Crystal & Symmetry & System & Functional & V/N [Å³/atom] \\
\hline
GeSi3O8 & Fmm2 & at 6 GPa & rigid-ion Morse (force field) & 17.7 \\